Simulation summary

Calculations on C$_{11}$H$_{9}$BrN$_{2}$O$_{2}$ (P$\bar{1}$, triclinic) with r²SCAN+rVV10 yield a mean Bader basin volume (C) of 9.6 Å³, a mean Bader basin volume (H) of 5.5 Å³, a mean Bader basin volume (O) of 15.8 Å³, a mean Bader basin volume (N) of 16.3 Å³ and a mean Bader basin volume (Br) of 37.8 Å³.
Calculations on Np$_{2}$CsF$_{8}$ (C2/m, monoclinic) with r²SCAN+U yield a magnetisation of 0.45 T and a spin polarisation at Fermi level of 100 %.
With r2SCAN, we obtain for AuV$_{2}$Ta$_{2}$C$_{3}$ (P6$_{3}$/mmc, hexagonal) a calculated band gap of 0.00 eV.
With HSE06, we obtain for Ba2YIrO6 (Fm-3m) a mean electron effective mass of 1.10 m_e.
With r2SCAN, we obtain for MnTi$_{5}$Sb$_{2}$ (I4/mcm, tetragonal) an electrons per atom (filled shells, Ti 3d) of 3.0, a band centre from the Fermi level (filled shells, Ti 3d) of -1.56 eV, an electrons per atom (filled shells, Mn 3d) of 5.7, a band centre from the Fermi level (filled shells, Mn 3d) of -2.40 eV, an electrons per atom (filled shells, Sb 5s) of 1.5 and a band centre from the Fermi level (filled shells, Sb 5s) of -10.48 eV.
With HSE06, we obtain for C$_{22}$H$_{20}$N$_{2}$O$_{8}$ (P$\bar{1}$, triclinic) a calculated least direct gap of 4.18 eV and a calculated band gap with spin-orbit coupling of 4.12 eV.
Calculations on GdRbFr$_{2}$F$_{6}$ (Fm$\bar{3}$m, cubic) with r2SCAN yield a net magnetic moment of 0.70 μB/atom.
Calculations on Ti2WGa2 (P4/mbm) with r2SCAN yield a field gradient Vzz (Ga) of -4.91 ×10²¹ V/m², a field gradient's asymmetry (Ga) of 0.84, a quadrupole coupling size (Ga) of 20.3 MHz and a highest NQR line (Ga) of 11.3 MHz.